## 1L-GeSe in the SnS-type phase, ε_biaxial = +1%, optimised from a polar initial guess
r²SCAN results
remark: not checked against measurements
armchair 2D stress σac (positive = tensile): 0.30 N/m
zigzag-direction 2D stress (positive in tension): 0.60 N/m

## gas-phase dissociative electron attachment e⁻ + MePO3H2 → CH3P(O)OH + OH⁻, parent molecule: methylphosphonic acid
B2GP-PLYP-D3(BJ)//ωB97X-D3(BJ) results
remark: not checked against measurements
thermochemical threshold at 0 K: 3.30 eV

## α-cristobalite SiO2(101) surface with 4.9 single silanol groups per nm², O atom (bonded to V; accepting an H bond from O) of intact adsorbed VOCl3, adsorption density 0.61 nm⁻²
r²SCAN ΔSCF on r²SCAN+rVV10 geometries results
remark: its lab check passed, but had no case like this
binding energy Eb of the oxygen 1s level with respect to the vacuum level of the surface without adsorbates (calibrated to one measured line): 537.57 eV
O 1s CLS relative to the substrate component: -0.40 eV
O 1s initial-state shift vs. the substrate line: 1.18 eV
final-state relaxation term in BE(O 1s) − BE(substrate O 1s): -1.58 eV

## Ge(001)-(2×1), bare except at the reaction site, reaction Cl* + H* → HCl(g) (recombinative desorption) at the two atoms of one dimer (Ge-Cl and Sn-H), lateral cell area of 2.56 nm²
transition-state theory on r²SCAN+rVV10 results
remark: this method missed its lab check on barriers; the products lie above the transition state
log10[k(300 °C)/s⁻¹]: 0.9
log10[k(400 °C)/s⁻¹]: 2.7
log10[k(500 °C)/s⁻¹]: 4.0